rev-vdW-DF2 gives Br₄CsI₂NaPd in No. 119 an atomic volume of 34.0 Å³/atom.